When the band of the umbrella of CH3 bonded to C (mixed with the wag of CH2 bonded to C and N; one mode per cell) at the reacting site after the step O-H* + (O)2Hf(NEtMe)2* → (O)3Hf(NEtMe)* + HNEtMe (earlier: Hf(NEtMe)4 binds at O-H and loses NEtMe as HNEtMe, then the grafted group loses NEtMe as HNEtMe to another O-H) on a-SiO2 terminated by OH at an areal density of 4.1 nm⁻² (simulation cell of 1.5 nm²) is calculated with DFT-PBEsol (remark: not checked against measurements; one small patch, and a learned potential made the glass; the product may have lower forms), the integrated IR absorption intensity per cell, polarised along the surface normal is 12 km/mol.